First-principles data

- Sb4Te3 in R-3m, Br substituting for Te (3-fold site), 1 in 12: SevenNet-0 (machine-learned potential) substitution energy E_sub -0.60 eV
- La4P3Sb in Pmmm, C substituting for P (site 2 of 2), 1 in 12: WC (remark: doubtful: it includes the strain energy of another functional's geometry) substitution energy E_sub 4.83 eV
- MgZnO2 in Cmmm, #65, fluorine incorporated on the oxygen sublattice (F_O) (site 3 of 4), substitution level 1/12: AM05 (remark: doubtful: it includes the strain energy of another functional's geometry) substitution energy E_sub 1.04 eV
- NbMoSi2C4 in P3m1, #156, phosphorus incorporated on the silicon sublattice (P_Si) (site 1 of 2), substitution level 1/8: hybrid DFT (HSE06) substitution energy E_sub 0.58 eV